{"compound": "alpha-aluminum(III) oxide", "space_group": "R3̄c, no. 167", "system": "nitrogen–fluorine complex (N_O–F_O), charge +1, spin 1/2, about C1 symmetry, nucleus: Al with 5 O at 1.82 to 2.03 Å and 1 N at 2.10 Å, 2.1 Å from the atom with the most spin", "method": "PBEsol on HSE06 geometries", "remark": "the isotropic part lacks core polarization", "isotropic ²⁷Al HFCC [MHz]": 9.57, "²⁷Al dipolar hyperfine coupling b (A∥ = a_iso + 2b) [MHz]": 4.08}
{"compound": "hafnium(IV) oxide (HfO₂)", "space_group": "Pca2₁, no. 29", "system": "zirconium–silicon complex (Zr_Hf–Si_Hf), charge -1, spin 1/2, about C1 symmetry, nucleus: O with 1 Si at 1.68 Å and 2 Hf at 2.17 to 2.22 Å, 1.68 Å from the atom with the most spin", "method": "PBEsol on HSE06 geometries", "remark": "the electron may be partly the host's own", "isotropic ¹⁷O hyperfine constant A_iso [MHz]": -64.6, "¹⁷O dipolar hyperfine coupling T (A∥ = a_iso + 2T) [MHz]": -9.87, "net spin within the atom's Voronoi cell [electrons]": 0.065}
{"compound": "Ru at the Rh(111)/TaN(0001) coincidence interface with N-terminated WC-type TaN", "system": "one solute atom per 1.00 nm², matched at 16:13 surface cells, rotated by 13.9°, TaN strained by 1.5% and 1.5%", "method": "DFT-PBEsol", "remark": "not checked against measurements; an idealized interface, with no sites tried inside the TaN", "solute binding energy at the most stable site relative to a substitutional site in bulk Rh, negative if bound [eV]": -0.10}
{"compound": "HCOOH* → HCOO* + H* on acac-precovered Rh(211) (1.7 acac/nm²)", "system": "1.78 nm² cell, acac: acetylacetonate", "method": "harmonic transition-state theory on RPBE//rev-vdW-DF2", "log₁₀ of the forward rate constant kf (s⁻¹) at 200 °C": 11.4, "log₁₀ of the forward rate constant kf (s⁻¹) at 300 °C": 11.7, "log₁₀ of the forward rate constant kf (s⁻¹) at 400 °C": 11.9, "log10 of the reverse rate constant in s⁻¹ at 300 °C, per site at unit coverages": 3.6}
{"compound": "clean Si0.5Ge0.5(001)-2×1", "system": "band of the symmetric B-H stretch of BH2 bonded to Si (one mode per cell) at the reacting site after the step BH3(g) → BH2* + H* (at the two atoms of one dimer (bare Si and bare Si)), 2.5 nm² cell", "method": "r²SCAN+rVV10", "remark": "the product may have lower forms", "mean bond distance of the stretching bonds [Å]": 1.194, "axial component of the bond's Cartesian interatomic force constant [eV/Å²]": 22.1}
{"compound": "monoclinic zirconium(IV) oxide", "space_group": "P2₁/c, no. 14", "system": "nitrogen–magnesium complex (N_O–Mg_Zr), charge +3, at a 3-fold site of O, C1 symmetry, local vibrational mode: the 2nd highest of 3, mainly a stretch of O-N", "method": "RPBE at r²SCAN's lattice", "remark": "its lab check passed, but had no case like this", "mode frequency (harmonic) [1/cm]": 1163}
{"compound": "wurtzite GaN", "space_group": "P63mc", "system": "Ge on Ga's site next to Mg on Ga's site, charge 0, atom: N with 1 Ge at 1.84 Å, 2 Ga at 1.95 to 1.96 Å and 1 Mg at 2.07 Å, 1.8 Å from the defect", "method": "DFT-r2SCAN", "ground-state q_Bader(N) [e]": -1.71, "N Bader charge variation ΔQ with respect to the perfect lattice [e]": -0.10}
{"compound": "amorphous In-Zn mixed oxide with a molar In-to-Zn ratio of 1:5", "system": "Zn atom (bonded to 4 O; 3.74 Å from the defect) at an O vacancy (charge +2; the missing O was bonded to 1 In and 3 Zn; nearest metals Zn at 2.4 Å, Zn at 2.5 Å, Zn at 2.7 Å, Zn at 3.1 Å and In at 3.1 Å)", "method": "DFT-r2SCAN", "remark": "such values missed their lab check; a learned potential made the glass; includes a lasting rearrangement of the glass", "⁶⁷Zn quadrupole coupling constant (C_Q) [MHz]": -17.9, "asymmetry parameter of the nuclear quadrupole interaction": 0.86}
{"compound": "polar Pca2₁ Hf₀.₅Zr₀.₅O₂ with cation-site fractions of 6.25% La and 6.25% Ta", "system": "clamped to the polar phase's (001) plane at 0% biaxial strain, in its own lowest orientation, one quasi-random Hf14Zr14La2Ta2O64 cell", "method": "DFT-r2SCAN", "remark": "not checked against measurements", "shortest pseudocubic lattice parameter [Å]": 5.089, "intermediate pseudocubic lattice parameter [Å]": 5.114, "long-axis lattice parameter of the pseudocubic cell [Å]": 5.291}
{"compound": "bilayer of WSiGeN4 (N-Ge-N-W-N-Si-N from the bottom) on WSiGeN4 (N-Si-N-W-N-Ge-N from the bottom) in AbBcBbA CbBaBbC stacking", "system": "sites lettered from the bottom, anions in capitals", "method": "rev-vdW-DF2", "remark": "not checked against measurements", "Ev vs. top-surface vacuum level [eV]": -5.109, "vacuum-aligned CBM (top-side vacuum reference) [eV]": -3.544}
{"compound": "amorphous SiO₂ surface model (OH coverage = 4.1 nm⁻²)", "system": "band of the twist of CH2 bonded to C and O (one mode per cell) at the reacting site after the step O-H* + SiMe3(OEt) → O-SiMe2(OEt)* + CH4, 1.5 nm² cell", "method": "r²SCAN+rVV10", "remark": "one small patch, and a learned potential made the glass; the product may have lower forms", "weight of the assigned motion in the band [%]": 79}
{"compound": "molybdenum (Mo)", "space_group": "Im3̄m, no. 229", "system": "pair of substitutional Cl and S atoms on the Mo sublattice, 108-site supercell", "method": "DFT-r2SCAN", "remark": "not checked against measurements; the two sharing one site, which wasn't tried, may be lower; only an order of magnitude, with no vibrational entropy", "equilibrium log₁₀[c_pair/(c1 c2)] in dilute solution at 100 °C (c1 and c2 for unpaired atoms, all concentrations per host atom)": 12.8, "equilibrium log₁₀[c_pair/(c1 c2)] in dilute solution at 400 °C (c1 and c2 for unpaired atoms, all concentrations per host atom)": 7.0}